Simulation summary

Crystal	Space group	Method	Result
monoclinic Pt₂Ge₅	C2/c	DFT-r2SCAN	unscreened plasma frequency 3.40 eV; RMS Fermi velocity 5.98 ×10⁵ m/s; resistivity–mean free path product (ρλ) 27.9 ×10⁻¹⁶ Ω m²; smallest principal plasma frequency 2.23 eV; largest principal plasma frequency 4.19 eV; product of resistivity and electron mean free path along the most favourable axis 19.4 ×10⁻¹⁶ Ω m²
trigonal LuAgP₂S₆	P3̄1c	r²SCAN+rVV10	hole effective mass in the ab plane 3.0 m_e; mh* (∥ c) 3.4 m_e
rhombohedral TlAcI	R3̄m	r²SCAN+rVV10	conduction-band density-of-states effective mass 1.4 m_e; electron effective density of states (Nc) at 300 K 4.4e+19 cm⁻³; CB1–CB2 separation 0.73 eV; hole effective mass mh* 0.82 m_e; hole DOS mass mdh 0.77 m_e; hole effective density of states (Nv) at 300 K 1.7e+19 cm⁻³
monoclinic Cs₂PaNpSe₄	P2/m	r²SCAN+rVV10	unscreened plasma frequency 0.93 eV; RMS Fermi velocity 1.84 ×10⁵ m/s; resistivity–mean free path product (ρλ) 110 ×10⁻¹⁶ Ω m²; smallest principal plasma frequency 0.18 eV; largest principal plasma frequency 1.31 eV; product of resistivity and electron mean free path along the most favourable axis 61.8 ×10⁻¹⁶ Ω m²
monoclinic Sr₂ZnRuO₆	P2₁/c	DFT-r2SCAN	unscreened plasma frequency 1.38 eV; RMS Fermi velocity 1.38 ×10⁵ m/s; resistivity–mean free path product (ρλ) 38.1 ×10⁻¹⁶ Ω m²; smallest principal plasma frequency 1.31 eV; largest principal plasma frequency 1.46 eV; product of resistivity and electron mean free path along the most favourable axis 35.3 ×10⁻¹⁶ Ω m²
monoclinic Ni₂IrZn₈	C2/m	DFT-r2SCAN	volume-specific absorption cross-section σ_abs/V of a small sphere in H₂O (400–700 nm) 16 μm²/μm³; volume-specific absorption cross-section σ_abs/V of a small sphere in H₂O (700–1350 nm) 5.1 μm²/μm³
monoclinic Re₂OCl₈	C2/m	r²SCAN+rVV10	magnetization M 0.00 μ_B/atom
orthorhombic MgCu₂Ge	Cmcm	DFT-r2SCAN	lightness in the CIE L*a*b* color space 82; CIE 1976 a* coordinate -1; colour coordinate b* 10; chroma (C*ab) 10
tetragonal La₂Pd₂Bi	P4/mbm	r²SCAN+rVV10	Bader volume averaged over La sites 22.2 Å^3; Bader volume averaged over Pd sites 23.9 Å^3; Bader volume averaged over Bi sites 33.0 Å^3
monoclinic BaSrBi₂O₆	P2₁	DFT-r2SCAN	Bi–O nearest-neighbor distance 2.11 Å; Sr–O nearest-neighbor distance 2.53 Å; Ba–O nearest-neighbor distance 2.67 Å
orthorhombic Ca₆Ga₂Sb	Immm	DFT-r2SCAN	volume 30.9 Å³ per atom
V4Ni5Rh4	I4/m	DFT-r2SCAN	Fermi-level DOS projected onto V 3d orbitals (per eV per V atom) 1.46; Fermi-level DOS projected onto Ni 3d orbitals (per eV per Ni atom) 0.75; Fermi-level DOS projected onto Rh 4d orbitals (per eV per Rh atom) 0.51
SrAg4In	F-43m	DFT-r2SCAN	Bader volume averaged over Sr sites 18.3 Å^3; Bader volume averaged over Ag sites 20.9 Å^3; Bader volume averaged over In sites 26.7 Å^3
orthorhombic UMoC₂	Pnma	DFT-r2SCAN	ε1 at 633 nm 5.1; imaginary dielectric function ε2(633 nm) 20
rhombohedral AgNi₂RuO₆	R3	r²SCAN+U	μ_0M_s 0.11 T
monoclinic EuY₂Te₄	P2/m	r²SCAN+rVV10	Eu atomic magnetic moment μ(Eu) 6.86 μ_B
tetragonal SrMg₂Ga₂	I4/mmm	DFT-r2SCAN	worst-axis resistivity scaling figure of merit ρ0 × λ 18.1 ×10⁻¹⁶ Ω m²
tetragonal PtGaO₄	I4₁md	DFT-r2SCAN	fractional change in magnetic moment per fractional change in volume 0.11; bulk modulus −V(∂P/∂V) 232 GPa
rhombohedral Sr₄CoO₆	R3̄c	r²SCAN+U shifted to the HSE06 gap	optical absorption edge at 1 μm⁻¹ (direct transitions only) 2.84 eV; calculated E_onset − Eg 0.10 eV; optical absorption edge at 10 μm⁻¹ (direct transitions only) 2.95 eV; optical absorption coefficient for vertical transitions at a wavelength of 589 nm 0.00 per μm; η_max of an ideal 0.5 μm thick solar cell (direct transitions only) 6.4 %
W2Se3S	P-6m2	r²SCAN+rVV10	5d orbital population per W atom (occupied states) 5.0; mean energy of the filled tungsten 5d states measured from the valence band edge -3.38 eV; 4p orbital population per Se atom (occupied states) 4.2; mean energy of the filled selenium 4p states measured from the valence band edge -3.70 eV; 3p orbital population per S atom (occupied states) 4.3; mean energy of the filled sulfur 3p states measured from the valence band edge -4.43 eV
monoclinic Ca₅Pd₄	C2/m	DFT-r2SCAN	density of states at the Fermi level 0.36 per eV per atom
rhombohedral FrAgF₆	R3̄m	r²SCAN + spin-orbit coupling	spin-splitting energy ΔE (VB) 0.00 meV; valence-band spin-splitting coefficient α 0.00 eV Å; conduction-electron spin splitting 0.00 meV; conduction-band spin-splitting coefficient α 0.00 eV Å
triclinic C₁₀H₁₂N₄O₅S	P1	r²SCAN+rVV10 shifted to the HSE06 gap	n(0) 1.76; high-frequency dielectric constant 3.10; n(589 nm) 1.80; birefringence in the long-wavelength limit 0.318; double refraction for 589 nm light 0.360; Abbe value 23
CaRu2Zn2B	P4/mmm	DFT-r2SCAN	worst-axis resistivity scaling figure of merit ρ0 × λ 18.2 ×10⁻¹⁶ Ω m²; spin polarization P of the electric current -7 %